First-principles data

ordered Sn0.375Ge0.25Si0.375 (space group P3m1, no. 156)
functional: HISS
density of states within about 0.2 eV of the Fermi level: 0.073 states/eV per atom
shear modulus (Hill average): 42.38 GPa
Young's modulus (Hill average): 105.3 GPa
elastic constant C11: 119.8 GPa
elastic constant C12: 42.11 GPa
elastic constant C13: 31.53 GPa

MoSn3S7Se (space group P3m1, no. 156)
functional: r2SCAN+rVV10
volume: 22 Å³ per atom